Computed values

r2SCAN on HSE06 geometries run on m-HfO2, niobium substituting for hafnium next to a hydrogen interstitial defect, charge -1, spin 1/2, about C1 symmetry, nucleus: Nb with 1 H at 1.76 Å and 7 O at 2.08 to 2.32 Å, part of the defect and with the most spin (remark: not checked against measurements) finished: nuclear quadrupole coupling constant for niobium-93 = -42.1 MHz
hybrid DFT (HSE06) run on baddeleyite (ZrO2), gallium substituting for zirconium next to niobium substituting for zirconium, charge -1, spin 1/2, about C1 symmetry, nucleus: Nb with 7 O at 1.99 to 2.28 Å, part of the defect and with the most spin (remark: not checked against measurements) finished: nuclear quadrupole coupling constant for niobium-93 = 127 MHz, electric field gradient asymmetry parameter = 0.20